Computed values

According to HSE06, monoclinic K2TiBr4I2 (C2/m, #12) (at 6 GPa) has a lattice constant a of 12.56 Å, a lattice constant b of 6.898 Å, a c-axis length of 6.970 Å, a crystal density of 4.648 g/cm3, a mean nearest-neighbor separation of 2.681 Å and a shortest bond length from I to its first coordination sphere of 2.693 Å.
At the r2SCAN level, Ga7N2P5 (I-4m2) (+0.75% uniaxial strain along [001]) shows a lattice constant a of 3.674 Å, a c-axis length of 36.20 Å, a crystal density of 4.562 g/cm3, a mean nearest-neighbor separation of 2.218 Å, a shortest bond length from N to its first coordination sphere of 2.085 Å and a maximum first-shell bond length around nitrogen of 2.086 Å.